Relaxed structures from a DFT study of Co at the coincidence interface of Mo(110) with Ti(0001)

They can include metastable forms and reference structures, such as a clean host or a free molecule. Learned potentials proposed many of the starting structures, and made any amorphous part.

A periodic cell (CoMo89Ti56, net moment 2.2 μB), relaxed in r2SCAN with the first 29 atoms held:
146
Lattice="0 7.7175 0 -13.6428 0 0 -0.4604 0.2847 22.5876" pbc="T T T"
Ti -8.291 3.054 19.287
Ti -9.329 5.986 19.28
Ti -10.351 1.197 19.369
Ti -13.25 1.734 19.386
Ti -2.464 1.994 19.376
Ti -5.329 2.305 19.384
Ti -11.328 4.028 19.397
Ti -0.557 4.403 19.378
Ti -3.414 4.654 19.372
Ti -6.286 5.035 19.383
Ti -12.299 6.763 19.404
Ti -1.513 7.059 19.379
Ti -4.371 7.33 19.373
Ti -7.268 7.846 19.357
Mo -0.627 0.633 21.62
Mo -8.83 0.688 21.631
Mo -3.367 0.73 21.611
Mo -9.736 3.237 21.642
Mo -1.538 3.235 21.611
Mo -4.283 3.332 21.618
Mo -13.357 5.752 21.632
Mo -2.453 5.841 21.608
Mo -7.922 5.859 21.638
Mo -5.194 5.923 21.632
Mo -11.559 0.61 21.684
Mo -6.092 0.772 21.662
Mo -12.452 3.169 21.651
Mo -7.003 3.317 21.664
Mo -10.648 5.784 21.671
Mo -1.996 1.69 1.235
Mo -0.176 4.247 1.242
Mo -2.905 4.271 1.235
Mo -3.815 6.847 1.242
Mo -1.087 6.828 1.237
Mo -12.911 1.673 1.254
Mo -10.167 1.662 1.286
Mo -7.456 1.705 1.298
Mo -4.724 1.707 1.252
Mo -11.08 4.235 1.272
Mo -8.36 4.263 1.305
Mo -5.639 4.284 1.261
Mo -11.998 6.811 1.265
Mo -9.26 6.817 1.301
Mo -6.55 6.858 1.276
Mo -11.094 0.397 3.49
Mo -8.355 0.398 3.49
Mo -5.62 0.401 3.49
Mo -2.906 0.408 3.485
Mo -0.181 0.393 3.479
Mo -12.003 2.964 3.483
Mo -9.268 2.975 3.497
Mo -6.526 2.972 3.491
Mo -3.808 2.98 3.481
Mo -1.09 2.97 3.478
Mo -12.914 5.536 3.479
Mo -10.178 5.541 3.501
Mo -7.436 5.544 3.493
Mo -1.995 5.546 3.478
Mo -4.71 5.552 3.478
Mo -12.915 1.682 5.715
Mo -10.176 1.682 5.71
Mo -7.433 1.689 5.717
Mo -4.73 1.703 5.743
Mo -1.994 1.678 5.721
Mo -8.33 4.241 5.73
Mo -0.181 4.249 5.718
Mo -11.094 4.257 5.711
Mo -5.624 4.262 5.723
Mo -2.902 4.255 5.72
Mo -12.007 6.827 5.713
Mo -9.26 6.828 5.71
Mo -6.53 6.833 5.715
Mo -3.807 6.828 5.723
Mo -1.088 6.823 5.721
Mo -11.072 0.375 7.908
Mo -8.35 0.442 7.905
Mo -5.632 0.411 7.939
Mo -0.171 0.378 7.949
Mo -11.985 2.942 7.926
Mo -9.266 2.977 7.896
Co -6.528 2.991 7.913
Mo -12.896 5.516 7.941
Mo -10.162 5.539 7.893
Mo -4.733 5.522 7.948
Mo -7.447 5.559 7.921
Mo -2.91 0.386 7.962
Mo -3.808 2.973 7.954
Mo -1.082 2.952 7.956
Mo -1.993 5.531 7.964
Mo -12.899 1.597 10.121
Mo -7.421 1.717 10.078
Mo -4.747 1.755 10.126
Mo -13.806 4.166 10.149
Mo -11.069 4.222 10.136
Mo -8.322 4.277 10.076
Mo -5.646 4.324 10.133
Mo -11.994 6.764 10.116
Mo -9.25 6.837 10.143
Mo -6.534 6.909 10.118
Mo -1.997 1.648 10.169
Mo -10.155 1.671 10.154
Mo -2.908 4.251 10.167
Mo -1.076 6.762 10.164
Mo -3.824 6.852 10.17
Ti -2.903 0.396 12.405
Ti -5.763 0.672 12.382
Ti -8.678 1.251 12.442
Ti -11.738 2.277 12.423
Ti -0.996 2.769 12.412
Ti -3.859 3.054 12.395
Ti -6.71 3.368 12.369
Ti -12.715 5.067 12.402
Ti -1.946 5.449 12.41
Ti -4.801 5.724 12.423
Ti -7.691 6.108 12.383
Ti -13.676 7.795 12.402
Ti -9.696 4.161 12.492
Ti -10.722 7.087 12.483
Ti -7.33 0.278 14.693
Ti -10.363 1.104 14.727
Ti -13.252 1.605 14.739
Ti -2.487 2.026 14.728
Ti -5.391 2.472 14.693
Ti -8.303 3.111 14.711
Ti -11.367 3.862 14.735
Ti -0.559 4.332 14.733
Ti -3.447 4.729 14.732
Ti -6.375 5.217 14.69
Ti -9.328 5.989 14.728
Ti -12.32 6.595 14.741
Ti -1.524 7.043 14.726
Ti -4.414 7.46 14.724
Ti -5.759 0.794 17.041
Ti -6.685 3.519 17.037
Ti -1.917 5.388 17.05
Ti -4.806 5.785 17.049
Ti -7.642 6.255 17.048
Ti -2.883 0.372 17.053
Ti -8.659 1.298 17.06
Ti -11.676 2.13 17.087
Ti -0.955 2.669 17.056
Ti -3.851 3.069 17.051
Ti -9.694 4.149 17.05
Ti -12.641 4.906 17.091
Ti -10.717 7.03 17.07
Ti -13.63 7.65 17.075

A slab (CoMo90Ti56, net moment 14.1 μB), relaxed in r2SCAN with the first 29 atoms held:
147
Lattice="0 7.7175 0 -13.6428 0 0 0 0 33.23" pbc="T T F"
Ti -8.291 3.054 13.339
Ti -9.329 5.986 13.331
Ti -7.268 0.128 13.408
Ti -10.351 1.197 13.42
Ti -13.25 1.734 13.438
Ti -2.464 1.994 13.427
Ti -5.329 2.305 13.435
Ti -11.328 4.028 13.448
Ti -0.557 4.403 13.429
Ti -3.414 4.654 13.423
Ti -6.286 5.035 13.434
Ti -1.513 7.059 13.43
Ti -4.371 7.33 13.424
Ti -12.299 6.763 13.455
Mo -11.559 0.61 15.735
Mo -0.627 0.633 15.671
Mo -8.83 0.688 15.682
Mo -3.367 0.73 15.662
Mo -6.092 0.772 15.713
Mo -12.452 3.169 15.702
Mo -9.736 3.237 15.693
Mo -1.538 3.235 15.662
Mo -7.003 3.317 15.715
Mo -4.283 3.332 15.669
Mo -13.357 5.752 15.683
Mo -10.648 5.784 15.722
Mo -2.453 5.841 15.659
Mo -7.922 5.859 15.689
Mo -5.194 5.923 15.683
Ti -9.298 3.879 5.443
Ti -2.853 0.348 6.494
Ti -5.745 0.777 6.48
Ti -8.643 1.336 6.545
Ti -0.861 2.623 6.503
Ti -3.803 3.078 6.512
Ti -6.674 3.557 6.522
Ti -12.613 4.86 6.516
Ti -1.902 5.337 6.519
Ti -4.843 5.829 6.492
Ti -10.711 7.122 6.536
Ti -13.59 7.589 6.503
Ti -11.34 2.236 6.684
Ti -7.868 6.129 6.668
Co -10.352 4.899 7.076
Ti -8.542 3.302 8.46
Ti -7.305 0.375 8.707
Ti -13.193 1.527 8.687
Ti -2.461 2.022 8.684
Ti -5.409 2.48 8.697
Ti -0.575 4.276 8.716
Ti -3.494 4.761 8.682
Ti -6.361 5.274 8.748
Ti -12.273 6.515 8.724
Ti -1.517 7.021 8.7
Ti -4.405 7.5 8.698
Ti -10.257 1.007 8.842
Ti -11.361 3.798 8.956
Ti -9.362 6.017 8.974
Ti -2.878 0.367 11.106
Ti -5.727 0.779 11.114
Ti -8.619 1.313 11.132
Ti -0.931 2.65 11.104
Ti -3.84 3.076 11.094
Ti -6.732 3.496 11.054
Ti -9.607 4.071 11.107
Ti -1.932 5.365 11.107
Ti -4.784 5.77 11.109
Ti -7.606 6.288 11.137
Ti -13.631 7.644 11.13
Ti -11.71 2.089 11.177
Ti -12.677 4.924 11.171
Ti -10.758 7.006 11.174
Mo -10.629 1.948 17.926
Mo -13.371 1.957 17.889
Mo -7.923 1.991 17.935
Mo -5.19 1.994 17.885
Mo -2.458 1.976 17.867
Mo -11.542 4.519 17.91
Mo -8.825 4.548 17.943
Mo -0.636 4.533 17.875
Mo -6.104 4.572 17.895
Mo -3.369 4.557 17.867
Mo -12.459 7.097 17.902
Mo -9.724 7.103 17.941
Mo -7.016 7.144 17.914
Mo -4.279 7.134 17.874
Mo -1.547 7.112 17.869
Mo -11.558 0.684 20.131
Mo -8.821 0.688 20.138
Mo -6.088 0.691 20.123
Mo -3.365 0.693 20.108
Mo -0.642 0.682 20.112
Mo -12.466 3.253 20.123
Mo -9.736 3.262 20.139
Mo -6.996 3.261 20.131
Mo -4.273 3.269 20.111
Mo -1.551 3.259 20.108
Mo -13.375 5.824 20.117
Mo -10.649 5.833 20.136
Mo -7.907 5.831 20.136
Mo -5.181 5.84 20.116
Mo -2.458 5.834 20.106
Mo -2.457 1.975 22.346
Mo -3.365 4.547 22.345
Mo -0.642 4.547 22.347
Mo -4.273 7.12 22.347
Mo -1.55 7.119 22.346
Mo -13.376 1.975 22.35
Mo -10.644 1.973 22.362
Mo -7.912 1.975 22.36
Mo -5.182 1.975 22.352
Mo -11.555 4.546 22.36
Mo -8.823 4.547 22.361
Mo -6.091 4.548 22.357
Mo -12.466 7.119 22.355
Mo -9.733 7.119 22.361
Mo -7.002 7.12 22.36
Mo -11.557 0.689 24.596
Mo -8.823 0.688 24.599
Mo -6.09 0.688 24.594
Mo -3.365 0.688 24.588
Mo -0.641 0.688 24.589
Mo -12.466 3.262 24.594
Mo -9.735 3.261 24.599
Mo -7.001 3.26 24.596
Mo -4.273 3.261 24.59
Mo -1.549 3.261 24.588
Mo -13.375 5.834 24.591
Mo -10.646 5.834 24.597
Mo -7.912 5.833 24.598
Mo -5.182 5.832 24.592
Mo -2.457 5.834 24.587
Mo -13.376 1.978 26.719
Mo -10.646 1.978 26.72
Mo -7.912 1.972 26.72
Mo -5.182 1.971 26.719
Mo -2.457 1.974 26.718
Mo -8.824 4.547 26.72
Mo -6.091 4.544 26.719
Mo -3.364 4.545 26.718
Mo -11.556 4.55 26.72
Mo -0.641 4.55 26.718
Mo -12.466 7.123 26.719
Mo -9.735 7.122 26.72
Mo -7.001 7.116 26.72
Mo -4.272 7.117 26.718
Mo -1.549 7.121 26.718

A slab (CoMo89Ti56, net moment 17.5 μB), relaxed in r2SCAN with the first 29 atoms held:
146
Lattice="0 7.7175 0 -13.6428 0 0 0 0 33.23" pbc="T T F"
Ti -8.291 3.054 13.339
Ti -9.329 5.986 13.331
Ti -7.268 0.128 13.408
Ti -10.351 1.197 13.42
Ti -13.25 1.734 13.438
Ti -2.464 1.994 13.427
Ti -5.329 2.305 13.435
Ti -11.328 4.028 13.448
Ti -0.557 4.403 13.429
Ti -3.414 4.654 13.423
Ti -6.286 5.035 13.434
Ti -1.513 7.059 13.43
Ti -4.371 7.33 13.424
Ti -12.299 6.763 13.455
Mo -11.559 0.61 15.735
Mo -0.627 0.633 15.671
Mo -8.83 0.688 15.682
Mo -3.367 0.73 15.662
Mo -6.092 0.772 15.713
Mo -12.452 3.169 15.702
Mo -9.736 3.237 15.693
Mo -1.538 3.235 15.662
Mo -7.003 3.317 15.715
Mo -4.283 3.332 15.669
Mo -13.357 5.752 15.683
Mo -10.648 5.784 15.722
Mo -2.453 5.841 15.659
Mo -7.922 5.859 15.689
Mo -5.194 5.923 15.683
Ti -2.839 0.361 6.501
Ti -5.762 0.876 6.51
Ti -8.683 1.443 6.546
Ti -0.878 2.583 6.519
Ti -3.807 3.106 6.496
Ti -6.737 3.631 6.516
Ti -12.576 4.794 6.541
Ti -1.86 5.33 6.51
Ti -4.783 5.847 6.504
Ti -7.711 6.395 6.53
Ti -13.55 7.55 6.532
Ti -11.597 2.028 6.555
Ti -9.646 4.212 6.568
Ti -10.619 6.98 6.571
Ti -7.352 0.363 8.716
Ti -13.213 1.531 8.725
Ti -2.482 2.044 8.693
Ti -5.388 2.563 8.689
Ti -8.318 3.128 8.735
Ti -11.274 3.742 8.74
Ti -0.543 4.28 8.713
Ti -3.453 4.783 8.696
Ti -6.373 5.319 8.696
Ti -12.245 6.498 8.734
Ti -1.517 7.021 8.7
Ti -4.423 7.528 8.694
Ti -10.286 0.982 8.754
Ti -9.298 5.917 8.753
Ti -2.868 0.364 11.103
Ti -5.744 0.805 11.101
Ti -0.938 2.643 11.115
Ti -3.832 3.071 11.104
Ti -6.676 3.533 11.102
Ti -9.68 4.142 11.142
Ti -1.903 5.37 11.107
Ti -4.79 5.792 11.103
Ti -7.637 6.267 11.124
Ti -10.694 7 11.149
Ti -13.607 7.62 11.133
Ti -8.652 1.309 11.151
Ti -11.659 2.094 11.156
Ti -12.622 4.872 11.15
Mo -10.628 1.95 17.926
Mo -13.37 1.958 17.89
Mo -7.922 1.993 17.936
Mo -5.189 1.995 17.887
Mo -2.457 1.978 17.866
Mo -11.54 4.52 17.909
Mo -0.635 4.534 17.876
Mo -8.824 4.55 17.944
Mo -6.103 4.575 17.896
Mo -3.367 4.559 17.867
Mo -12.458 7.097 17.904
Mo -9.724 7.104 17.941
Mo -7.016 7.146 17.913
Mo -4.278 7.136 17.875
Mo -1.547 7.114 17.869
Mo -11.557 0.685 20.131
Mo -8.819 0.689 20.14
Mo -6.088 0.691 20.124
Mo -3.364 0.695 20.109
Mo -0.641 0.685 20.111
Mo -12.464 3.256 20.124
Mo -9.736 3.264 20.141
Mo -6.996 3.263 20.132
Mo -4.273 3.27 20.11
Mo -1.551 3.26 20.11
Mo -13.372 5.825 20.114
Mo -10.647 5.836 20.137
Mo -7.906 5.832 20.136
Mo -5.182 5.842 20.112
Mo -2.457 5.836 20.106
Mo -13.374 1.975 22.349
Mo -2.456 1.976 22.339
Mo -0.64 4.549 22.344
Mo -3.365 4.552 22.343
Mo -4.273 7.121 22.344
Mo -1.548 7.118 22.344
Mo -10.642 1.974 22.362
Mo -7.911 1.978 22.361
Mo -5.182 1.978 22.35
Mo -11.556 4.547 22.362
Mo -8.821 4.549 22.362
Mo -6.087 4.549 22.359
Mo -12.469 7.121 22.358
Mo -9.733 7.12 22.362
Mo -6.999 7.122 22.362
Mo -11.558 0.688 24.595
Mo -8.822 0.691 24.604
Mo -6.087 0.696 24.595
Mo -3.369 0.682 24.569
Mo -0.66 0.7 24.596
Mo -12.468 3.257 24.595
Mo -9.733 3.261 24.603
Mo -6.997 3.265 24.596
Mo -4.252 3.252 24.596
Mo -1.544 3.27 24.568
Mo -13.379 5.832 24.596
Mo -10.646 5.832 24.598
Mo -7.909 5.839 24.599
Mo -5.176 5.837 24.596
Mo -2.456 5.835 24.585
Co -2.457 1.977 26.621
Mo -13.371 1.956 26.706
Mo -10.651 1.975 26.723
Mo -7.905 1.977 26.723
Mo -5.185 1.995 26.706
Mo -11.565 4.544 26.712
Mo -8.818 4.541 26.719
Mo -0.669 4.529 26.701
Mo -6.073 4.55 26.712
Mo -3.376 4.554 26.704
Mo -12.483 7.119 26.713
Mo -9.738 7.131 26.719
Mo -6.99 7.125 26.712
Mo -4.243 7.141 26.701
Mo -1.535 7.115 26.704

A slab (CoMo90Ti56, net moment 11.1 μB), relaxed in r2SCAN with the first 29 atoms held:
147
Lattice="0 7.7175 0 -13.6428 0 0 0 0 33.23" pbc="T T F"
Ti -8.291 3.054 13.339
Ti -9.329 5.986 13.331
Ti -7.268 0.128 13.408
Ti -10.351 1.197 13.42
Ti -13.25 1.734 13.438
Ti -2.464 1.994 13.427
Ti -5.329 2.305 13.435
Ti -11.328 4.028 13.448
Ti -0.557 4.403 13.429
Ti -3.414 4.654 13.423
Ti -6.286 5.035 13.434
Ti -1.513 7.059 13.43
Ti -4.371 7.33 13.424
Ti -12.299 6.763 13.455
Mo -11.559 0.61 15.735
Mo -0.627 0.633 15.671
Mo -8.83 0.688 15.682
Mo -3.367 0.73 15.662
Mo -6.092 0.772 15.713
Mo -12.452 3.169 15.702
Mo -9.736 3.237 15.693
Mo -1.538 3.235 15.662
Mo -7.003 3.317 15.715
Mo -4.283 3.332 15.669
Mo -13.357 5.752 15.683
Mo -10.648 5.784 15.722
Mo -2.453 5.841 15.659
Mo -7.922 5.859 15.689
Mo -5.194 5.923 15.683
Co -10.358 5.443 5.09
Ti -2.863 0.364 6.48
Ti -5.802 0.833 6.53
Ti -11.571 2.117 6.541
Ti -0.854 2.582 6.529
Ti -3.805 3.1 6.463
Ti -6.749 3.608 6.491
Ti -12.486 4.843 6.492
Ti -1.86 5.347 6.504
Ti -4.848 5.847 6.508
Ti -7.911 6.306 6.469
Ti -13.525 7.544 6.503
Ti -8.696 1.429 6.566
Ti -10.634 7.017 6.75
Ti -9.655 4.204 6.853
Ti -7.37 0.293 8.705
Ti -13.189 1.494 8.707
Ti -2.492 2.05 8.675
Ti -5.372 2.568 8.665
Ti -0.556 4.292 8.689
Ti -3.473 4.773 8.671
Ti -6.443 5.316 8.666
Ti -1.525 7.05 8.677
Ti -4.417 7.515 8.693
Ti -10.304 1.134 8.825
Ti -8.198 3.046 8.823
Ti -12.333 6.488 8.798
Ti -11.415 3.759 8.851
Ti -9.283 5.979 8.957
Ti -2.879 0.369 11.103
Ti -5.748 0.812 11.091
Ti -0.943 2.649 11.105
Ti -3.826 3.07 11.103
Ti -6.647 3.533 11.108
Ti -9.692 4.084 11.117
Ti -1.916 5.377 11.097
Ti -4.789 5.785 11.097
Ti -7.586 6.253 11.14
Ti -10.756 7.023 11.147
Ti -0.007 7.628 11.138
Ti -8.633 1.255 11.16
Ti -11.709 2.097 11.17
Ti -12.659 4.886 11.16
Mo -10.629 1.949 17.925
Mo -13.37 1.957 17.889
Mo -7.923 1.991 17.935
Mo -5.19 1.994 17.885
Mo -2.457 1.977 17.866
Mo -11.542 4.519 17.91
Mo -8.824 4.548 17.943
Mo -0.636 4.533 17.875
Mo -6.104 4.572 17.895
Mo -3.368 4.557 17.867
Mo -12.459 7.097 17.902
Mo -9.724 7.104 17.941
Mo -7.016 7.144 17.914
Mo -4.279 7.134 17.875
Mo -1.547 7.112 17.869
Mo -11.558 0.685 20.131
Mo -8.821 0.688 20.137
Mo -6.088 0.692 20.124
Mo -3.365 0.694 20.108
Mo -0.642 0.682 20.112
Mo -12.466 3.253 20.123
Mo -9.736 3.263 20.139
Mo -6.996 3.261 20.131
Mo -4.273 3.27 20.111
Mo -1.551 3.259 20.108
Mo -13.375 5.824 20.117
Mo -10.649 5.833 20.136
Mo -7.907 5.832 20.136
Mo -5.181 5.841 20.115
Mo -2.457 5.835 20.106
Mo -2.457 1.975 22.346
Mo -3.364 4.548 22.345
Mo -0.641 4.548 22.347
Mo -4.273 7.12 22.347
Mo -1.55 7.12 22.346
Mo -13.376 1.975 22.35
Mo -10.644 1.974 22.361
Mo -7.912 1.975 22.36
Mo -5.181 1.975 22.352
Mo -11.555 4.546 22.36
Mo -8.822 4.547 22.36
Mo -6.091 4.548 22.356
Mo -12.466 7.12 22.355
Mo -9.733 7.119 22.361
Mo -7.002 7.121 22.359
Mo -11.556 0.689 24.595
Mo -8.823 0.689 24.599
Mo -6.09 0.688 24.594
Mo -3.365 0.689 24.588
Mo -0.64 0.689 24.589
Mo -12.466 3.262 24.593
Mo -9.734 3.261 24.599
Mo -7 3.261 24.596
Mo -4.273 3.261 24.59
Mo -1.549 3.261 24.588
Mo -13.375 5.834 24.591
Mo -10.646 5.834 24.597
Mo -7.911 5.834 24.598
Mo -5.181 5.833 24.592
Mo -2.457 5.834 24.587
Mo -13.375 1.978 26.719
Mo -10.645 1.978 26.72
Mo -7.912 1.972 26.72
Mo -5.182 1.972 26.719
Mo -2.457 1.975 26.718
Mo -8.823 4.547 26.719
Mo -6.091 4.544 26.719
Mo -3.364 4.546 26.718
Mo -11.556 4.55 26.72
Mo -0.641 4.55 26.718
Mo -12.466 7.123 26.719
Mo -9.734 7.122 26.72
Mo -7.001 7.117 26.72
Mo -4.272 7.117 26.718
Mo -1.549 7.122 26.718
